Simulation summary

r²SCAN+rVV10 run on S4SiSn2 (C2/c) finished: effective hole mass m_h* along the direction of largest mass = 11.13 m₀, splitting between the top two valence bands at the VBM = 1.10 eV, minimum interband spacing to the next-higher band over near-edge electron states = 0.66 eV, closest approach in energy of the top valence band to the next lower band around the VBM = 0.71 eV, average in-plane m_h* = 1.09 m₀